the reaction Ta(NH3)F* → Ta(NH2)(HF)* on N-terminated ε-TaN(10-11) by rev-vdW-DF2 -> N-H separation at the saddle point for the dissociating bond 2.60 Å, fluorine-hydrogen distance in the activated complex (bond being formed) 0.95 Å, TS imaginary mode frequency with a frozen slab (absolute value) 341 1/cm, net atomic Bader charges summed over the adsorbate in the transition state 0.81 e, ZPE(TS) − ZPE(reactant state) -0.14 eV
the reaction Mo(NH3)F* → Mo(NH2)F* + H* on Mo/N-terminated β-Mo2N(001) by rev-vdW-DF2 -> N-H separation at the saddle point for the dissociating bond 1.33 Å, TS imaginary mode frequency with a frozen slab (absolute value) 1118 1/cm, net atomic Bader charges summed over the adsorbate in the transition state -0.42 e, ZPE(TS) − ZPE(reactant state) -0.16 eV
N2H4* → NH2NH* + H* on Cp-precovered Mo(110) (2.3 Cp/nm²), 1.75 nm² cell by rev-vdW-DF2 (remark: the barrier may be too high, as the path starts above the reactants' lowest state) -> N-H separation at the saddle point for the dissociating bond 1.27 Å, TS imaginary mode frequency with a frozen slab (absolute value) 1047 1/cm, net atomic Bader charges summed over the adsorbate in the transition state -0.31 e, ZPE(TS) − ZPE(reactant state) -0.16 eV